{"formula": "NbSe5", "sg": "Cmcm", "xc": "r2SCAN+rVV10", "volume [Å³ per atom]": 25}
{"formula": "MgZr6Sn", "sg": "P-6m2", "xc": "r2SCAN", "volume [Å³ per atom]": 22}
{"formula": "Bi3SbS6", "sg": "P21/m", "xc": "r2SCAN+rVV10", "volume [Å³ per atom]": 26}
{"formula": "YMoC2", "sg": "Pnma", "xc": "r2SCAN", "volume [Å³ per atom]": 13}
{"formula": "Zn5SeS4", "sg": "I-4m2", "xc": "r2SCAN", "volume [Å³ per atom]": 20}
{"formula": "HgIn4P4S", "sg": "R3m", "xc": "r2SCAN+rVV10", "volume [Å³ per atom]": 26}
{"formula": "In6MoO12", "sg": "R-3", "xc": "r2SCAN", "volume [Å³ per atom]": 12}
{"formula": "CdGaAsS", "sg": "R3m", "xc": "r2SCAN", "volume [Å³ per atom]": 24}
{"formula": "Sc4SbTe3", "sg": "I4/mmm", "xc": "vdW-DF3-opt2", "volume [Å³ per atom]": 25}
{"formula": "AlIrSe4", "sg": "P2/m", "case": "NM calculation", "xc": "r2SCAN+rVV10", "volume [Å³ per atom]": 21}
{"formula": "GaAlSeS2", "sg": "Cc", "xc": "r2SCAN", "volume [Å³ per atom]": 23}
{"formula": "Sc5SbTe4", "sg": "R-3m", "xc": "r2SCAN+rVV10", "volume [Å³ per atom]": 25}
{"formula": "La8Sn5Te", "sg": "I-4", "xc": "r2SCAN", "volume [Å³ per atom]": 34}
{"formula": "Tm3CrO6", "sg": "R-3", "xc": "r2SCAN", "volume [Å³ per atom]": 13}
{"formula": "Bi4Te5S", "sg": "R-3m", "xc": "rev-vdW-DF2", "volume [Å³ per atom]": 33}
{"formula": "WOsB2", "sg": "Amm2", "xc": "r2SCAN", "volume [Å³ per atom]": 10}